DFT results

1. gas-phase ion-pair formation e⁻ + InMe3(PMe3) → InMe3⁻ + PMe3⁺ + e⁻: PBE0-D3(BJ)//ωB97X-D3(BJ) (remark: not checked against measurements) thermochemical onset at 0 K 8.11 eV
2. gas-phase dissociative ionization e⁻ + GeMe3(OMe) → GeMe2(OMe)⁺ + CH3 + 2 e⁻: r2SCAN-D4//ωB97X-D3(BJ) (remark: not checked against measurements) thermochemical onset at 0 K 9.51 eV
3. gas-phase dissociative electron attachment e⁻ + In(allyl)Me → In(allyl) + CH3⁻: B2GP-PLYP-D3(BJ)//ωB97X-D3(BJ) (remark: not checked against measurements; a structure keeps a stray imaginary mode) thermochemical onset at 0 K 0.76 eV
4. gas-phase dissociative electron attachment e⁻ + AgCl(PMe3) → AgCl⁻ + PMe3: r2SCAN-D4//ωB97X-D3(BJ) (remark: not checked against measurements) thermochemical onset at 0 K 0.40 eV
5. process HfF2(OH)2(g) + e⁻ → HfF(OH)2(g) + F⁺(g) + 2e⁻: B2GP-PLYP-D3(BJ)//ωB97X-D3(BJ) (remark: not checked against measurements) thermochemical onset at 0 K 24.30 eV
6. H⁻ formation from gaseous AsH(CF3) by electron-induced ion-pair dissociation, leaving a rearranged As(CF3)⁺ fragment: B2GP-PLYP-D3(BJ)//ωB97X-D3(BJ) (remark: not checked against measurements) thermochemical onset at 0 K 10.96 eV
7. dissociative attachment of a free electron to an isolated CoBr molecule producing Co and Br⁻: CCSD(T)//ωB97X-D3(BJ) (remark: not checked against measurements) thermochemical onset at 0 K 0.24 eV
8. process RuF(CO)2(g) + e⁻ → Ru(CO)2(g) + F⁺(g) + 2e⁻: CCSD(T)//ωB97X-D3(BJ) (remark: not checked against measurements) thermochemical onset at 0 K 22.04 eV
9. gas-phase electron-impact dissociative ionization e + TaF5(CO) → TaF4(CO)⁺ + F + 2e: r2SCAN-D4//ωB97X-D3(BJ) (remark: not checked against measurements) thermochemical onset at 0 K 13.23 eV
10. gas-phase ion-pair formation e⁻ + InMe2(OAc) → InMe(OAc)⁺ + CH3⁻ + e⁻: r2SCAN-D4//ωB97X-D3(BJ) (remark: not checked against measurements) thermochemical onset at 0 K 9.19 eV
11. Br atom elimination from CH2Br2 upon gas-phase electron capture to leave the CH2Br⁻ anion: B2GP-PLYP-D3(BJ)//ωB97X-D3(BJ) (remark: not checked against measurements) thermochemical onset at 0 K 1.88 eV
12. gas-phase ion-pair formation e⁻ + tmeda → CH3NCH2CH2N(CH3)2⁺ (rearranged) + CH3⁻ + e⁻, parent molecule: tetramethylethylenediamine: B2GP-PLYP-D3(BJ)//ωB97X-D3(BJ) (remark: not checked against measurements) thermochemical onset at 0 K 8.02 eV
13. gas-phase electron-impact dissociative ionization e + TaO2(OH) → TaO(OH)⁺ + O + 2e: PBE0-D3(BJ)//ωB97X-D3(BJ) (remark: not checked against measurements) thermochemical onset at 0 K 14.06 eV
14. fragmentation of an isolated La(SH)3 molecule into La(SH)2⁻ and SH upon electron attachment: CCSD(T)//ωB97X-D3(BJ) (remark: not checked against measurements; a ground state's spin is unsure) thermochemical onset at 0 K 2.60 eV
15. gas-phase electron-impact dissociative ionization e + TiHF2 → TiHF⁺ + F + 2e: r2SCAN-D4//ωB97X-D3(BJ) (remark: not checked against measurements) thermochemical onset at 0 K 14.11 eV
16. dissociative electron attachment to gas-phase SiH2ClI yielding Cl⁻ and SiH2I: PBE0-D3(BJ)//ωB97X-D3(BJ) (remark: not checked against measurements) thermochemical onset at 0 K 0.96 eV
17. gas-phase dissociative ionization e⁻ + SnCl2(OiPr) → SnCl2 + OiPr⁺ (rearranged) + 2 e⁻: r2SCAN-D4//ωB97X-D3(BJ) (remark: not checked against measurements) thermochemical onset at 0 K 7.13 eV
18. gas-phase dissociative ionization e⁻ + GeEtCl3 → GeEtCl2 + Cl⁺ + 2 e⁻: ωB97M-V//ωB97X-D3(BJ) (remark: not checked against measurements) thermochemical onset at 0 K 16.99 eV
19. O atom elimination from VO2Br upon gas-phase electron capture to leave the VOBr⁻ anion: r2SCAN-D4//ωB97X-D3(BJ) (remark: not checked against measurements) thermochemical onset at 0 K 3.98 eV
20. the gas-phase dissociative electron attachment e⁻ + GaF3(NHMe2) → GaF2(NHMe2)⁻ (as loosely held pieces) + F: r2SCAN-D4//ωB97X-D3(BJ) (remark: not checked against measurements) thermochemical onset at 0 K 3.67 eV
21. the gas-phase dissociative electron attachment e⁻ + SnHBr → SnBr + H⁻: CCSD(T)//ωB97X-D3(BJ) (remark: not checked against measurements) thermochemical onset at 0 K 1.78 eV
22. gas-phase dissociative electron attachment e⁻ + i-Si4H10 → Si(SiH3)3⁻ + H: CCSD(T)//ωB97X-D3(BJ) (remark: not checked against measurements) thermochemical onset at 0 K 1.11 eV
23. process NiCl(NH2)(g) + e⁻ → Ni(NH2)(g) + Cl⁺(g) + 2e⁻: PBE0-D3(BJ)//ωB97X-D3(BJ) (remark: not checked against measurements) thermochemical onset at 0 K 17.26 eV
24. the gas-phase ion-pair formation e⁻ + POCl2 → PCl2⁺ + O⁻ + e⁻: B2GP-PLYP-D3(BJ)//ωB97X-D3(BJ) (remark: not checked against measurements) thermochemical onset at 0 K 12.01 eV